Calculations on ZrTi2Al4 (I4/mmm) with DFT (r2SCAN) yield an electrons per atom (filled shells, Zr 4d) of 3.1, a band centre from the Fermi level (filled shells, Zr 4d) of -1.53 eV, an electrons per atom (filled shells, Ti 3d) of 3.0, a band centre from the Fermi level (filled shells, Ti 3d) of -1.38 eV, an electrons per atom (filled shells, Al 3p) of 2.4 and a band centre from the Fermi level (filled shells, Al 3p) of -2.80 eV. With r2SCAN+rVV10, we obtain for KBa2InI6 (R3) an electrons per atom (filled shells, In 5p) of 1.0, an electrons per atom (filled shells, I 5p) of 5.7 and a band centre from the valence band top (filled shells, I 5p) of -1.72 eV. With DFT (r2SCAN), we obtain for Y3FeGe3 (C2/m) an electrons per atom (filled shells, Ge 4p) of 3.1 and a band centre from the Fermi level (filled shells, Ge 4p) of -2.64 eV. With DFT (r2SCAN), we obtain for La5NiGa2 (Pbam) an electrons per atom (filled shells, La 5d) of 2.2, a band centre from the Fermi level (filled shells, La 5d) of -1.37 eV, an electrons per atom (filled shells, La 4f) of 0.1, a band centre from the Fermi level (filled shells, La 4f) of -1.07 eV, an electrons per atom (filled shells, Ni 3d) of 8.8 and a band centre from the Fermi level (filled shells, Ni 3d) of -2.32 eV. Calculations on Ho4N2S3 (C2/m) with DFT (r2SCAN) yield an electrons per atom (filled shells, Ho 5d) of 1.6, a band centre from the valence band top (filled shells, Ho 5d) of -2.31 eV, an electrons per atom (filled shells, N 2p) of 4.1, a band centre from the valence band top (filled shells, N 2p) of -1.28 eV, an electrons per atom (filled shells, S 3p) of 4.8 and a band centre from the valence band top (filled shells, S 3p) of -2.64 eV. With DFT (r2SCAN), we obtain for Ba5Ga2 (Ibam) an electrons per atom (filled shells, Ba 5p) of 6.0, a band centre from the Fermi level (filled shells, Ba 5p) of -14.42 eV, an electrons per atom (filled shells, Ga 4s) of 1.7, a band centre from the Fermi level (filled shells, Ga 4s) of -5.30 eV, an electrons per atom (filled shells, Ga 4p) of 3.5 and a band centre from the Fermi level (filled shells, Ga 4p) of -0.77 eV. Calculations on La2CrSbO7 (Imma) with r2SCAN+U yield an electrons per atom (filled shells, La 5d) of 1.1, a band centre from the valence band top (filled shells, La 5d) of -4.04 eV, an electrons per atom (filled shells, La 4f) of 0.2, a band centre from the valence band top (filled shells, La 4f) of -3.11 eV, an electrons per atom (filled shells, Cr 3d) of 4.0 and a band centre from the valence band top (filled shells, Cr 3d) of -2.42 eV. With DFT (r2SCAN), we obtain for LaAg2GaAl (P4/nmm) an electrons per atom (filled shells, Ga 4s) of 1.3, a band centre from the Fermi level (filled shells, Ga 4s) of -6.20 eV, an electrons per atom (filled shells, Ga 4p) of 2.3, a band centre from the Fermi level (filled shells, Ga 4p) of -2.56 eV, an electrons per atom (filled shells, Al 3p) of 2.4 and a band centre from the Fermi level (filled shells, Al 3p) of -2.17 eV. With r2SCAN+rVV10, we obtain for C16H15CdClN2O2S (P-1) an electrons per atom (filled shells, C 2p) of 2.7, a band centre from the valence band top (filled shells, C 2p) of -5.27 eV, an electrons per atom (filled shells, O 2p) of 4.5, a band centre from the valence band top (filled shells, O 2p) of -4.71 eV, an electrons per atom (filled shells, S 3p) of 4.4 and a band centre from the valence band top (filled shells, S 3p) of -2.57 eV. Calculations on Y3Mg3PdCuAu (P-6) with DFT (r2SCAN) yield an electrons per atom (filled shells, Au 5d) of 9.6 and a band centre from the Fermi level (filled shells, Au 5d) of -5.20 eV. With DFT (r2SCAN), we obtain for LaPtAl11 (C2/m) an electrons per atom (filled shells, La 5d) of 2.4, a band centre from the Fermi level (filled shells, La 5d) of -2.77 eV, an electrons per atom (filled shells, La 4f) of 0.2, a band centre from the Fermi level (filled shells, La 4f) of -1.17 eV, an electrons per atom (filled shells, Pt 5d) of 9.0 and a band centre from the Fermi level (filled shells, Pt 5d) of -4.88 eV. With DFT (r2SCAN), we obtain for SrPt2SnGe (P4/nmm) an electrons per atom (filled shells, Ge 4s) of 1.6, a band centre from the Fermi level (filled shells, Ge 4s) of -9.18 eV, an electrons per atom (filled shells, Ge 4p) of 3.0 and a band centre from the Fermi level (filled shells, Ge 4p) of -3.84 eV. Calculations on TbNi2Si2 (I4/mmm) with DFT (r2SCAN) yield an electrons per atom (filled shells, Tb 5d) of 2.3, a band centre from the Fermi level (filled shells, Tb 5d) of -2.93 eV, an electrons per atom (filled shells, Ni 3d) of 8.9, a band centre from the Fermi level (filled shells, Ni 3d) of -2.34 eV, an electrons per atom (filled shells, Si 3p) of 3.0 and a band centre from the Fermi level (filled shells, Si 3p) of -3.64 eV. With DFT (r2SCAN), we obtain for SmNi2Ge2 (I4/mmm) an electrons per atom (filled shells, Sm 5d) of 2.2, a band centre from the Fermi level (filled shells, Sm 5d) of -2.69 eV, an electrons per atom (filled shells, Ni 3d) of 8.9, a band centre from the Fermi level (filled shells, Ni 3d) of -2.01 eV, an electrons per atom (filled shells, Ge 4s) of 1.4 and a band centre from the Fermi level (filled shells, Ge 4s) of -9.27 eV. Calculations on Zr2Rh2In3 (C2/m) with DFT (r2SCAN) yield an electrons per atom (filled shells, In 5p) of 2.3 and a band centre from the Fermi level (filled shells, In 5p) of -3.22 eV. Calculations on K2NaGaAs2 (Ibam) with r2SCAN+rVV10 yield an electrons per atom (filled shells, K 3p) of 6.0, a band centre from the valence band top (filled shells, K 3p) of -14.56 eV, an electrons per atom (filled shells, Ga 4s) of 1.1, a band centre from the valence band top (filled shells, Ga 4s) of -6.24 eV, an electrons per atom (filled shells, Ga 4p) of 1.9 and an electrons per atom (filled shells, As 4s) of 1.6.